compound; space group; method; result
GdMoO5; #14; r2SCAN shifted to the HSE06 gap; "lowest photon energy with direct absorption coefficient α_dir ≥ 1 μm⁻¹ 3.89 eV; calculated blueshift of the absorption onset from the bandgap 0.12 eV; lowest photon energy with direct absorption coefficient α_dir ≥ 10 μm⁻¹ 5.10 eV; direct optical absorption coefficient α at λ = 589 nm 0.00 per μm; ideal solar cell efficiency for a 0.5 μm thick absorber with direct absorption only 0.1 %"
GaHfPd; #194; r²SCAN; Fermi-level density of states g(EF) in the presence of SOC 0.42 per eV per atom
PbO2; I41/amd; r²SCAN; "Vzz(Pb) -10.6 ×10²¹ V/m²; EFG asymmetry parameter η at the Pb site 0.00; Vzz(O) -12.6 ×10²¹ V/m²; EFG asymmetry parameter η at the O site 0.25; unsigned quadrupole coupling constant (QCC) of O 7.80 MHz; highest zero-field quadrupole resonance frequency of the O nuclei 2.31 MHz"
Pt2Cu3; C2/m; r²SCAN; calculated bandgap energy 0.0 eV
PdV2S4; P-1; r²SCAN; average spin moment per V atom including induced moments 1.9 μB
YCoZn4; Pmma; r²SCAN; E_f -0.2 eV atom⁻¹
Ca2Ge(PO4)2·2H2O; P-1; r²SCAN; "H–O nearest-neighbor distance 0.99 Å; P–O nearest-neighbor distance 1.52 Å; Ge–O nearest-neighbor distance 2.25 Å; Ca–O nearest-neighbor distance 2.36 Å"
Ga3Hf2; #43; r²SCAN; g(EF) 0.42 per eV per atom
Al3InLa4; #166; r²SCAN; "mean Bader charge on lanthanum atoms 1.13 e; mean Bader charge on indium atoms -1.09 e; mean Bader charge on aluminum atoms -1.14 e"
C22H18Cl2N2Pd; #2; r2SCAN+rVV10; valence-band separation Ev1 − Ev2 0.00 eV
Rb2Zn3PtF12; R-3m; r²SCAN; "electron effective mass for density of states calculations 18 mₑ; electron effective density of states (Nc) at 300 K 1.9e+21 cm^-3; energy separation to the next conduction band 0.00 eV; effective hole mass 1.6 mₑ; DOS effective mass m*_DOS (holes) 3.6 mₑ; NV (300 K) 1.7e+20 cm^-3"
ClPrS; #14; r2SCAN+rVV10; E_f -2.6 eV atom⁻¹
AsPd4Sb2Tl; #44; r²SCAN; "absorptive part of the interband relative permittivity at 3 eV 9.7; absorptive part of the interband relative permittivity at 5 eV 6.9"
Br8Ca3In2; #12; r2SCAN+rVV10; "hole mass 4° off the a-axis 1.2 mₑ; effective hole mass along a direction tilted 4° from the normal to the a–b plane 1.9 mₑ; b-axis hole effective mass 4.9 mₑ"
AlCa2InS5; #36; r2SCAN + SOC; "spin splitting of the valence band 5 meV; conduction-band spin splitting 1 meV"
Au6CrGa; #69; r²SCAN; "Vzz(Cr) -1.14 ×10²¹ V/m²; EFG asymmetry parameter η at the Cr site 0.78; unsigned quadrupole coupling constant (QCC) of Cr 4.13 MHz; highest zero-field quadrupole resonance frequency of the Cr nuclei 2.26 MHz; Vzz(Ga) -1.83 ×10²¹ V/m²; EFG asymmetry parameter η at the Ga site 0.99"